crystal & system & functional & remark & 0 K emission peak width (FWHM) for capture of a VBM hole by the -2 charge state [eV] \\
\hline
m-hafnium(IV) oxide & C_O center, 4-fold Hf-coordinated O site, mean distance 2.20 Å, total magnetic moment 1 μB for q = -1 and 0 μB for q = -2 & HISS & one charge is never the lowest (negative U); the host also self-traps holes; such values missed their lab check & 0.51 \\